DFT-HSE06 gives Nb2VMo (Fm-3m) a density of states within about 0.2 eV of the Fermi level of 1.049 states/eV per atom, a mean Fermi velocity of 5.935 10⁵ m/s, an elastic constant C11 of 279.5 GPa, an elastic constant C12 of 173.3 GPa and an elastic constant C44 of -40.90 GPa.
DFT-r2SCAN predicts that Be2Sn2P3As (C2, monoclinic) (+1.2% (001) biaxial strain) has a volume of 20.8 Å³/atom.
revTPSS gives LaScS3 (Cmcm, orthorhombic) a theoretical band gap of 0.49 eV.
mTASK predicts that LiHgCl3 (C2/m) has a mean electron effective mass of 0.84 m_e.
rev-vdW-DF2 predicts that Hf2S (P6_3/mmc, hexagonal) has a volume of 19.2 Å³/atom.
DFT-r2SCAN predicts that CsNaPdH2 (I4mm, tetragonal) (+1.5% (001) biaxial strain) has a strain normal to the (001) plane of -0.580 %.
DFT-r2SCAN gives Mg2Zn2SeTe3 (P-4m2, tetragonal) a hole mass (harmonic mean over directions) of 0.378 m_e.
r2SCAN+SOC gives RbKPtF6 (P312) a formation energy of -2.34 eV/atom.